Calculated properties

We ran HSE06 on r²SCAN geometries on a Zn atom (bonded to 4 O at 1.90 to 2.14 Å) in amorphous InGaZnO4 of low density (5.24 g/cm³) (defect-free, quenched sample 6) (remark: such values missed their lab check; a learned potential made the glass) and found that its C_Q (e²qQ/h) of ⁶⁷Zn is 31.3 MHz.